Calculated properties

CuLuO2 [R-3m], (11-20) surface, 6.8 Å film
functional: GGA-PBEsol
VBM depth below vacuum: 4.15 eV

Ga5PtRh4 [P4/mmm], (1 1 0) surface, 4.1 Å film
functional: GAM
remark: doubtful
N(E) within ~0.2 eV of EF: 0.519 states/eV per atom